{"compound": "TiN(111) bearing a full monolayer of O on the next N sites, one third of them capped with H, vs. amorphous SiO₂ at 4.1 OH/nm²", "system": "initial uptake of tricarbonyl(trimethylenemethane)ruthenium after the inhibitor acetic acid (100 Pa; a layer with a one-molecule gap in each cell wherever it stays), precursor partial pressure 10 Pa", "method": "transition-state theory on rev-vdW-DF2//r2SCAN+rVV10 (no better than guessing on published processes)", "remark": "this method missed its lab check on sticking probabilities; first steps on ideal surfaces, not a film's selectivity; one patch of a glass that a learned potential made; the limits are for a further step that takes 1 s or no time; the reference surface relaxed to a lower form; the slab has a lower form; this approach missed its lab check on selectivity; uptake on oxidised TiN is rough", "lower-bound estimate of the decadic logarithm of the uptake-rate ratio of oxidised TiN to SiO₂ at 150 °C": -1.3, "upper estimate of the log10 relative uptake rate, surface-oxidized TiN versus SiO₂, at 150 °C": 0.1}